Simulation summary

O diffusion along the Σ5 (310)[001] symmetric tilt grain boundary in bcc Mo by PBEsol (remark: the same calculation in r2SCAN missed its lab check) -> Q = E_f + Em along [001] (E_f = 0 if no defect must form) 0.87 eV, Q = E_f + Em along [1-30] (E_f = 0 if no defect must form) 0.88 eV
bulk self-diffusion of rhodium by r²SCAN+rVV10 (remark: the same calculation in r2SCAN missed its lab check) -> activation energy for diffusion (including any defect formation energy) 3.94 eV
grain boundary diffusion of Cu along the Σ7 (321)[-111] symmetric tilt boundary in fcc Al by RPBE (remark: the same calculation in r2SCAN missed its lab check) -> Q = E_f + Em along [-111] (E_f = 0 if no defect must form) 0.86 eV, Q = E_f + Em along [1-45] (E_f = 0 if no defect must form) 0.86 eV, minimum activation energy over directions, referenced to bulk diffusion -0.28 eV, lowest grain-boundary diffusion activation energy relative to bulk, including the segregation energy -0.62 eV
diffusion of Zn along the fcc Cu Σ5 (310)[001] symmetric tilt GB by RPBE (remark: the same calculation in r2SCAN missed its lab check; may depend on the cell's width) -> Q = E_f + Em along [1-30] (E_f = 0 if no defect must form) 0.96 eV, minimum activation energy over directions, referenced to bulk diffusion -0.92 eV, lowest grain-boundary diffusion activation energy relative to bulk, including the segregation energy -1.09 eV
W self-diffusion along the Σ17 (530)[001] symmetric tilt grain boundary in bcc W by PBEsol (remark: the same calculation in r2SCAN missed its lab check) -> Q = E_f + Em along [001] (E_f = 0 if no defect must form) 2.85 eV, Q = E_f + Em along [3-50] (E_f = 0 if no defect must form) 2.85 eV, minimum activation energy over directions, referenced to bulk diffusion -2.30 eV
diffusion of gallium atoms along the Σ9 coincidence-site-lattice symmetric tilt boundary (221)[1-10] in fcc gold by RPBE (remark: the same calculation in r2SCAN missed its lab check) -> Q = E_f + Em along [1-10] (E_f = 0 if no defect must form) 0.49 eV, Q = E_f + Em along [11-4] (E_f = 0 if no defect must form) 0.57 eV, minimum activation energy over directions, referenced to bulk diffusion -0.05 eV, lowest grain-boundary diffusion activation energy relative to bulk, including the segregation energy -0.28 eV
Te diffusion along the Σ9 (221)[1-10] symmetric tilt grain boundary in fcc Ag by PBEsol (remark: the same calculation in r2SCAN missed its lab check) -> Q = E_f + Em along [1-10] (E_f = 0 if no defect must form) 0.67 eV, Q = E_f + Em along [11-4] (E_f = 0 if no defect must form) 0.73 eV
Cu self-diffusion along the coincidence interface of Cu(111) with W(110), matched at 10:8 surface cells, rotated by 5.3°, W strained by -0.3% and -2.3% by RPBE (remark: the same calculation in r2SCAN missed its lab check; an idealized interface) -> Q = E_f + Em along [-101] (E_f = 0 if no defect must form) 1.65 eV, Q = E_f + Em along [1-21] (E_f = 0 if no defect must form) 1.53 eV, minimum activation energy over directions, referenced to bulk diffusion -0.16 eV
Ru self-diffusion along the Σ13 (31-40)[0001] symmetric tilt grain boundary in hcp Ru by RPBE (remark: the same calculation in r2SCAN missed its lab check) -> Q = E_f + Em along [0001] (E_f = 0 if no defect must form) 2.36 eV, Q = E_f + Em along [5-720] (E_f = 0 if no defect must form) 2.48 eV
Ru self-diffusion along the coincidence interface of Ru(0001) with Si-terminated 3C-SiC(111), matched at 4:3 surface cells, rotated by 30°, SiC strained by 1.4% and 1.4% by r2SCAN (remark: this method missed its lab check; an idealized interface) -> Q = E_f + Em along [2-1-10] (E_f = 0 if no defect must form) 3.58 eV, Q = E_f + Em along [01-10] (E_f = 0 if no defect must form) 3.58 eV, minimum activation energy over directions, referenced to bulk diffusion -1.69 eV
Ir self-diffusion along the coincidence interface of Ir(111) with TiN(001), matched at 16:11 surface cells, rotated by 4.3°, TiN strained by 3.6% and 0.3% by PBEsol (remark: the same calculation in r2SCAN missed its lab check; an idealized interface) -> Q = E_f + Em along [-101] (E_f = 0 if no defect must form) 2.77 eV, Q = E_f + Em along [1-21] (E_f = 0 if no defect must form) 2.77 eV, minimum activation energy over directions, referenced to bulk diffusion -1.93 eV